First-principles data

According to SevenNet-l3i5 (machine-learned potential), the (10-10) surface plane of Ta4W2Mo3 (#164) (t_film = 15.6 Å) has a surface formation energy of 3.28 J m⁻².
According to HSE06+D3, TiS2I2 (#2) has a calculated electronic band gap of 1.71 eV.
According to GGA-PBEsol, Fe8Zn (#139) has a bulk modulus B of 167 GPa.
According to LDA, the (1 0 0) surface plane of Ag2S3 (#43) (t_film = 12.0 Å) has a CBM depth below vacuum of 4.69 eV.
According to GGA-PBEsol, Mg2In3 (#166) has a wavenumber of the lowest-lying optical phonon at the Brillouin zone centre (negative if imaginary) of 41.68 1/cm.
According to vdW-DF3-opt1, YScAl2N4 (#160) (remark: doubtful: it includes the strain energy of another functional's geometry) has a ΔEf of -1.63 eV atom⁻¹.
At the r²SCAN level, the (10-10) surface plane of YScPd (#189) (t_film = 18.3 Å) shows a vacuum work function of 2.80 eV.
According to HSE06, the (1 1 0) surface plane of MnCo5Ga4 (#123) (t_film = 8.0 Å) (remark: doubtful) has a vacuum work function of 4.42 eV.
At the PET-OMat-S (machine-learned potential) level, Ba3SrV2O8 (Amm2) shows an atomic volume of 15.4 Å3/atom.
According to r2SCAN+SOC, a neutral He_i center in ZrIn6 (#225) (28-site supercell) has a DOS within ~0.4 eV of EF of 0.499 states/eV per atom.
According to GGA-PBEsol, the (100) surface of CsRbBi2S4 (C2) (19.6 Å film) has a surface formation energy of 0.19 J m⁻².
According to vdW-DF2, the (0 1 0) surface plane of BaZnGa (#62) (t_film = 9.7 Å) has a calculated electronic band gap of 0.00 eV.